Computed values

amorphous SiO2 with 4.1 OH per nm², tricarbonyl(trimethylenemethane)ruthenium adsorbed on a full inhibitor layer of butanoic acid (bound by nPrCOOH + OH* → C4H7O2* + H2O; 3.4 per nm²), less one molecule per cell,, 1.45 nm² cell / transition-state theory on optB88-vdW//r2SCAN+rVV10 (remark: not checked against measurements; one patch of a glass that a learned potential made; the slab has a lower form; with estimated vibrations) / Arrhenius desorption activation energy of the intact molecule at 250 °C: 0.69 eV / base-10 logarithm of the rate constant for desorption of the intact molecule in s⁻¹ at 150 °C: 9.3 / base-10 logarithm of the rate constant for desorption of the intact molecule in s⁻¹ at 250 °C: 10.9 / base-10 logarithm of the rate constant for desorption of the intact molecule in s⁻¹ at 350 °C: 12.0